Computed values

rev-vdW-DF2 predicts that atomic Cl on the Mo(100) surface (1.3 Cl atoms/nm², most stable site) has a height of Cl above the clean surface's top atoms of 2.14 Å, a distance from Cl to the nearest Mo of 2.49 Å and a Bader charge of Cl of -0.61 e.